{"formula": "SiClF2* → SiF2* + Cl* on the Si-terminated CoSi2(111) surface", "xc": "rev-vdW-DF2", "remark": "not checked against measurements", "surface reaction energy ΔE, each adsorbate in its own cell [eV]": 0.24}
{"formula": "c-C5H5(a) + O(a) → c-[CCHCHCHCH](a) + OH(a) on Mo(321)", "xc": "r²SCAN+rVV10//rev-vdW-DF2", "remark": "not checked against measurements", "surface reaction energy ΔE, each adsorbate in its own cell [eV]": 0.50}
{"formula": "MoO2(HBr)(NH2)Br* → MoO2(NH2)Br* + HBr* on the Mo/N-terminated β-Mo2N(001) surface", "xc": "RPBE//rev-vdW-DF2", "remark": "this method puts whole depositions too far uphill", "surface reaction energy ΔE, each adsorbate in its own cell [eV]": -0.07}
{"formula": "H-terminated Si(001)-(2×1)", "case": "reaction Cl(g) + H* → HCl(g) (abstraction by a radical) at a surface Si atom, lateral cell area of 2.36 nm²", "xc": "RPBE//r²SCAN+rVV10", "remark": "not checked against measurements; the path is probably at a poor site", "reaction energy after desorption of the gaseous product, relative to the separated reactants [eV]": -1.13, "reaction energy from separated reactants to adsorbed products, before desorption [eV]": -1.11, "desorption energy of the gaseous product [eV]": -0.03}
{"formula": "decomposition of surface-bound AlH(CH3)Br to surface-bound AlHBr and CH3 on aluminum-terminated Al3Ti(110)", "xc": "RPBE//rev-vdW-DF2", "remark": "this method puts whole depositions too far uphill", "surface reaction energy ΔE, each adsorbate in its own cell [eV]": 0.34}
{"formula": "amorphous Al2O3 film surface with an areal OH density of 7.2/nm²", "case": "reaction Hf(NEtMe)4 → Hf(NEtMe)3* + NEtMe* (Hf(NEtMe)4 = tetrakis(ethylmethylamido)hafnium), slab cell with a surface area of 2.22 nm²", "xc": "HSE06-D3(BJ)//r²SCAN+rVV10", "remark": "not checked against measurements; one patch of a glass that a learned potential made; the slab has a lower form", "ΔE, separated reactants → adsorbed products, annealed surface [eV]": -1.50}
{"formula": "a-Si3N4 with 4.3 NH2/nm² and 4.3 NH/nm²", "case": "reaction N-H* + Hf(OtBu)4 → N-Hf(OtBu)3* + tBuOH (Hf(OtBu)4 = tetrakis(tert-butoxo)hafnium) at a full inhibitor layer of acetic acid (bound by AcOH + NH2* → C2H3O2* + NH3; 4.3 per nm²), slab cell with a surface area of 1.16 nm²", "xc": "ωB97M-V//r²SCAN+rVV10", "remark": "not checked against measurements; its edge-sharing tetrahedra may be unusually reactive; one patch of a glass that a learned potential made; the slab has a lower form", "overall energy change of reaction from isolated reactants to isolated products [eV]": 0.87}
{"formula": "splitting of Si(CH3)2* into co-products SiCH3* and CH3* on the (0001) face of ruthenium", "xc": "RPBE//rev-vdW-DF2", "remark": "not checked against measurements", "surface reaction energy ΔE, each adsorbate in its own cell [eV]": -0.41}
{"formula": "the reaction Rh(hfac)(CO)2* + O* → Rh(hfac)(CO)* + CO2* on Rh(211)", "case": "hfac: hexafluoroacetylacetonate", "xc": "r²SCAN+rVV10//rev-vdW-DF2", "remark": "this method puts whole depositions too far uphill; the slab's lower magnetic state isn't used", "surface reaction energy ΔE, each adsorbate in its own cell [eV]": 0.00}
{"formula": "reaction Al(CH3)2(Cp)* → Al(CH3)(Cp)* + CH3* on Al/Ir-terminated IrAl(110)", "xc": "RPBE//rev-vdW-DF2", "remark": "this method puts whole depositions too far uphill", "surface reaction energy ΔE, each adsorbate in its own cell [eV]": -0.41}
{"formula": "clean TiSi2(001) with the C54 structure", "case": "reaction HfCl4 → HfCl3* + Cl* at a full inhibitor layer of trimethoxy(propyl)silane (bound by Si(nPr)(OMe)3 → SiC5H13O2* + CH3O*; 1.3 per nm²), slab cell with a surface area of 1.57 nm²", "xc": "optB88-vdW//r²SCAN+rVV10", "remark": "not checked against measurements; the inhibitors move aside, over an unknown barrier; the slab has a lower form", "reaction energy before product desorption, relative to the separated reactants [eV]": -2.93}
{"formula": "SiClOC(CH3)(CHC(CH3)(O))* → acac* + SiCl* on the Si-terminated PtSi(011) surface (b < a < c)", "case": "acac: acetylacetonate", "xc": "r²SCAN+rVV10//rev-vdW-DF2", "remark": "not checked against measurements", "surface reaction energy ΔE, each adsorbate in its own cell [eV]": 0.84}
{"formula": "CCOH* dissociation to CCO* + H* at the (211) surface of iridium", "xc": "r²SCAN+rVV10//rev-vdW-DF2", "remark": "not checked against measurements", "surface reaction energy ΔE, each adsorbate in its own cell [eV]": -0.18}
{"formula": "reaction Ta(N(CH3)2)2* → Ta(CH3NCH2)(N(CH3)2)* + H* on Al-terminated Al3Ta(110)", "xc": "RPBE//rev-vdW-DF2", "remark": "this method puts whole depositions too far uphill", "surface reaction energy ΔE, each adsorbate in its own cell [eV]": 0.04}
{"formula": "conversion of Ta(CH3O)2(NH)* to Ta(CH3OH)(CH3O)N* on N-terminated ε-TaN(10-11)", "xc": "rev-vdW-DF2", "remark": "this method puts whole depositions too far uphill", "surface reaction energy ΔE, each adsorbate in its own cell [eV]": 1.33}
{"formula": "the reaction CH2OH* → CH2* + OH* on Ru/Si-terminated CsCl-type RuSi(110)", "xc": "rev-vdW-DF2", "remark": "not checked against measurements", "surface reaction energy ΔE, each adsorbate in its own cell [eV]": -0.46}